Simulation summary

r2SCAN predicts that the Σ11 (113)[1-10] symmetric tilt grain boundary in fcc Cu (pulled along its normal at 0 K with the lateral lattice held, 22-site bicrystal 2.5 Å across at its narrowest with boundaries 12 Å apart, 450 eV cutoff, strain counted from the clean bicrystal's length) (remark: not fully relaxed) has a radius of the largest void, to the nearest nucleus (at 24% strain) of 2.4 Å and a largest lateral slip between neighbouring atoms (at 24% strain) of 1.3 Å.